Simulation summary

Calculations on anti-NiAs-type niobium(III) nitride (-0.75% uniaxial deformation along [1-100]) with CHGNet 0.3.0 (machine-learned potential) (remark: without LO-TO splitting) yield a highest phonon wavenumber at q = 0 (without LO–TO splitting) of 380 cm^-1.
With BEEF-vdW, we obtain for MgCdSe2 [P4/mmm] (remark: without LO-TO splitting) a highest phonon wavenumber at q = 0 (without LO–TO splitting) of 163 cm^-1.
With SG4, we obtain for GaAl4N2P3 [I-4m2] (remark: without LO-TO splitting) a highest phonon wavenumber at q = 0 (without LO–TO splitting) of 573 cm^-1.
Calculations on CrIrSe [Cmcm] with HSE06+D3(BJ) (remark: without LO-TO splitting) yield a highest phonon wavenumber at q = 0 (without LO–TO splitting) of 381 cm^-1.
With optB88-vdW, we obtain for Ba2SrCaSb2 [P-4m2] (remark: without LO-TO splitting) a highest phonon wavenumber at q = 0 (without LO–TO splitting) of 161 cm^-1.
With r²SCAN, we obtain for Cs4SiCN4 [C2/m] (remark: without LO-TO splitting) a highest phonon wavenumber at q = 0 (without LO–TO splitting) of 1951 cm^-1.
Calculations on LiAlI4 [I-4] with PET-OMAD-S+D3(BJ) (machine-learned potential) (remark: without LO-TO splitting) yield a highest phonon wavenumber at q = 0 (without LO–TO splitting) of 337 cm^-1.
With MACE-MPA-0 (machine-learned potential), we obtain for Ti2Se [P6_3/mmc] (cell parameters taken from Ti2S) (remark: without LO-TO splitting) a highest phonon wavenumber at q = 0 (without LO–TO splitting) of 347 cm^-1.
Calculations on HgGeS [P3m1] (-2.4% biaxial strain in the (0001) plane) with r²SCAN+rVV10 (remark: without LO-TO splitting) yield a highest phonon wavenumber at q = 0 (without LO–TO splitting) of 394 cm^-1.
With GGA-PBEsol, we obtain for VMoN [P4/nmm] (remark: without LO-TO splitting) a highest phonon wavenumber at q = 0 (without LO–TO splitting) of 626 cm^-1.
Calculations on L1₂-ordered Pt3Ag with SevenNet-l3i5 (machine-learned potential) (remark: without LO-TO splitting) yield a highest phonon wavenumber at q = 0 (without LO–TO splitting) of 173 cm^-1.
With HSE, we obtain for RhSn2 [I4/mcm] (remark: without LO-TO splitting) a highest phonon wavenumber at q = 0 (without LO–TO splitting) of 236 cm^-1.